DFT results

At the DFT-r2SCAN level, monoclinic Ta2S5 (C2/c, monoclinic) shows a calculated band gap of 0.66 eV.
According to DFT-PBEsol, monoclinic Pd2NiAu3Sn6 (C2/m, monoclinic) has a lowest optical phonon at the zone centre (negative if imaginary) of 35.56 cm⁻¹.
At the rMS-RPBEl level, a (110) film of ScAuZnAl (about 9 Å thick, with Hg for the outermost Zn) shows a work function of 4.08 eV.
According to DFT-HSE06, the rhombohedral PdNiF2(11-20) surface (R-3m, rhombohedral) (5.7 Å film) has a largest spin moment on one atom of 1.774 μB.
At the DFT-PBEsol level, the (010) surface of Ga2PAs (P21/m) (5.9 Å film) shows an ionization energy of 4.82 eV.
According to DFT-r2SCAN, triclinic NiCO5 (P1, triclinic) (remark: doubtful: the run may have ended in a false, metastable or unconverged electronic or spin state) has a largest spin moment on one atom of 1.488 μB.
At the DFT-PBEsol level, Zn_Ga in CrCo2Ga Heusler alloy (1 in 8) shows a density of states within about 0.4 eV of the Fermi level of 0.999 states/eV per atom, a spin polarisation near the Fermi level of 81.10 %, a net spin moment of the cell of 23.14 μB and a largest spin moment on one atom of 1.434 μB.
At the DFT-HSE06 level, Cr3Si-type trimolybdenum silicide shows a bulk modulus of 278 GPa.
According to DFT-HSE06, the orthorhombic Sr2In3(100) surface (Fdd2, orthorhombic) (11.3 Å film) (remark: doubtful: it includes the strain energy of another functional's geometry) has a surface energy of 0.66 J/m2.
At the TASK level, B substituting for C (site 5 of 8) in Zr3Si5C8 (P3m1) (1 in 24) shows a net spin moment of the cell of 1.005 μB and a largest spin moment on one atom of 0.305 μB.
At the OFR2 level, Hf_Ni in cubic nickel (Fm-3m, cubic) (1 in 27) shows a density of states within about 0.4 eV of the Fermi level of 1.342 states/eV per atom, a spin polarisation near the Fermi level of -61.66 % and a largest spin moment on one atom of 0.646 μB.
According to r2SCAN+SOC, the trigonal bismuth(III) fluoride(0001) surface (P-3c1, trigonal) (10.7 Å film) has an ionization energy of 8.49 eV.